Calculated properties

[DFT (r2SCAN)] KOCN [Ima2]: smallest cell that fits GaN(0001) within 2% = 140 Å², strain at the best simple match to GaN(0001) = 8.6 %
[r²SCAN+rVV10 with HSE06 band edges] tetragonal InGaP2(001) [zincblende (100)]/rhombohedral LaCuO2(01-12) heterointerface: valence offset (film less substrate) = 1.43 eV, conduction offset (film less substrate) = -0.608 eV
[r²SCAN+rVV10] hexagonal Ta2AlC(0001) deposited on tetragonal AgGaSe2(103) (remark: this method failed a lab check: work of separation): work of separation = 2.83 J/m²
[r²SCAN+rVV10] orthorhombic perovskite CaMnO3(001) deposited on rhombohedral BiAlO3(11-20): shortest distance across = 1.87 Å, interface dipole = -0.970 eV
[DFT (r2SCAN)] Zn in Cu: slope of the stacking-fault energy = -2.18 mJ/m² per at.%, stacking-fault energy of the pure metal = 51.1 mJ/m², volume added per dissolved atom = 1.91 Å³
[r²SCAN+rVV10] B35 CoSn(0001) deposited on rhombohedral YOF(0001), fit 2: shortest distance across = 2.65 Å, interface dipole = 0.450 eV
[r²SCAN+rVV10] cubic ZrO2(111) deposited on cubic PbSe(100): work of separation = 0.469 J/m², shortest distance across = 2.60 Å, interface dipole = 0.311 eV
[r²SCAN+rVV10] trigonal SrMg2Sb2(10-11) deposited on orthorhombic Ca2Ge(100): work of separation = 1.02 J/m², shortest distance across = 2.73 Å, interface dipole = 1.03 eV
[r²SCAN+rVV10] tetragonal Cs2HgO2(001) deposited on orthorhombic GaO2H(100): work of separation = 0.224 J/m², shortest distance across = 3.23 Å, interface dipole = -0.725 eV
[r²SCAN+rVV10] hexagonal Mg(10-10) deposited on orthorhombic Ag2BaSnS4(010) (remark: this method failed a lab check: work of separation): work of separation = 1.14 J/m²
[r²SCAN+rVV10] orthorhombic Sb2Se3(100) deposited on rhombohedral Ba3Nb2O8(01-12): work of separation = 0.422 J/m², shortest distance across = 2.23 Å, interface dipole = 1.00 eV
[HSEsol] chalcopyrite AgAlTe2: calculated least direct gap = 2.09 eV, density = 5.43 g/cm³, energy above competing phases = -61 meV/atom [lab value: band gap = 2.35 eV (chalcopyrite)]